orthorhombic V2Pd8As (space group Immm) by r²SCAN → magnetic moment per atom 0.00 μB/atom
tetragonal CrTiGeO6 (space group P42nm) by r2SCAN+U → magnetic moment per atom 0.00 μB/atom
rhombohedral Na3NiMn3S8 (space group R-3m) by r²SCAN → magnetic moment per atom 0.18 μB/atom
rhombohedral Sc2VMoO6 (space group R3) by r2SCAN+U → magnetic moment per atom 0.00 μB/atom
orthorhombic Ti2Cu2Zn (space group Cmmm) by r²SCAN → magnetic moment per atom 0.00 μB/atom
CoHPO4·H2O (space group R-3) by r2SCAN+U → magnetic moment per atom 0.10 μB/atom
triclinic YbS2 (space group P-1) by r²SCAN → magnetic moment per atom 0.16 μB/atom
orthorhombic W3O8 (space group Cmmm) by r2SCAN+U → magnetic moment per atom 0.18 μB/atom